DFT results

With HSE, we obtain for yttrium monoselenide (YSe) (No. 225) (cell parameters taken from YPo) a calculated Eg of 0.00 eV.
Calculations on intermetallic AgCu5 (No. 164) with LAK yield a calculated Eg of 0.00 eV.
With HSE06+D3, we obtain for AlGaTe2 (aluminum gallium telluride) (No. 8) ((001) plane strained biaxially by -1.5%) a calculated Eg of 1.51 eV.
With HSE12, we obtain for MgBe3Ge4P8 (C2) (-2.25% biaxial strain in the (001) plane, other dimensions held) a calculated Eg of 1.79 eV.
Calculations on SnPt2S3Se3 (No. 156) with evGW0@r2SCAN yield a calculated Eg of 1.32 eV.
With GGA-PBEsol, we obtain for intermetallic Y3Pt2Au3 (No. 189) a calculated Eg of 0.00 eV.
Calculations on Pt4Ni3Sn (I4/mmm) (no spin) with GGA-PBEsol yield a calculated Eg of 0.00 eV.
Calculations on intermetallic Ti5Hf (No. 38) with DFT-LDA yield a calculated Eg of 0.00 eV.
Calculations on LiSc2BiO6 (lithium scandium bismuth oxide) (No. 146) ((0001) plane strained biaxially by -0.75%) with HSE yield a calculated Eg of 3.99 eV.
Calculations on BaGa2PbO6 (barium gallium lead oxide) (No. 148) with B1WC yield a calculated Eg of 3.77 eV.
Calculations on intermetallic Y2ScNi9 (No. 166) (under 6 GPa) with PBEsol+DMFT yield a calculated Eg of 0.00 eV.
With HSE, we obtain for Zn7Se5Te2 (No. 160) a calculated Eg of 1.51 eV.
Calculations on LaCr2Si2 (lanthanum chromium silicide) (No. 139) with GGA-PBEsol (remark: not the ground state) yield a calculated Eg of 0.00 eV.
With r2SCAN+SOC, we obtain for Au6In5Bi (R32) a calculated Eg of 0.00 eV.
Calculations on CsCl-type plutonium monosulphide with vdW-DF2 yield a calculated Eg of 0.00 eV. In the lab, PuS (Fm-3m) shows a band gap of 0.24 eV.
With HSE, we obtain for Ca2Si3O8 (No. 12) (cell parameters taken from Ca2Ge3O8) a calculated Eg of 5.56 eV.
Calculations on Ba2Sr2Se3Te (No. 47) ((001) plane strained biaxially by -2%) with sX-LDA yield a calculated Eg of 2.07 eV.
With vdW-DF-cx, we obtain for intermetallic RhPt6Ag3 (No. 156) a calculated Eg of 0.00 eV.
Calculations on C12H16ZnN2S8 (No. 12) with CAM-B3LYP+SOC yield a calculated Eg of 5.03 eV.
Calculations on InAl2BN4 (No. 10) with r2SCAN0 yield a calculated Eg of 3.28 eV.
Calculations on lithium superoxide (LiO2) (No. 136) with HSEsol yield a calculated Eg of 0.00 eV.
With HSE06+D3(BJ), we obtain for Sc2GeAt2 (No. 166) a calculated Eg of 0.41 eV.
Calculations on C6H9N3S2 (No. 4) ((001) plane strained biaxially by +2.4%) with r2SCAN-L yield a calculated Eg of 2.14 eV.
Calculations on BaSb2Nb2O9 (No. 139) with rev-vdW-DF2 yield a calculated Eg of 1.49 eV.